Simulation summary

Q: What does HSE06 give for the F–Mo complex (F_i–Mo_In) in bixbyite diindium trioxide (most favourable atomic arrangement for each defect charge) (remark: the supercell may bias an open shell's anisotropy; not checked against measurements)?
A: The lowest (most negative or least positive) strain derivative of the formation energy among defect orientations, (001) biaxial tension, charge state +1, Fermi level at the valence band maximum is -36 meV/%, the largest (most positive) strain derivative of the formation energy among defect orientations, (001) biaxial tension, charge state +1, Fermi level at the valence band maximum is 3 meV/%, the dE_f/dε for uniaxial stress ∥ [110] (ε > 0 in tension, q = +1, EF = E_VBM, min. over orientations) is -45 meV/% and the maximum strain derivative of the defect formation energy over orientations, uniaxial tension along [110], charge state +1, Fermi level at the VBM is 21 meV/%.

Q: What does HSE06 give for the N–C complex (N_O–C_O) in orthorhombic hafnium(IV) oxide in Pca21 (most favourable atomic arrangement for each defect charge) (remark: the supercell may bias an open shell's anisotropy; not checked against measurements)?
A: The slope of the defect formation energy versus biaxial strain in the (001) plane (tensile positive) for charge state 0 is -322 meV/% and the strain coefficient of the formation energy for uniaxial stress along [100], tension positive, charge state q = 0 is -129 meV/%.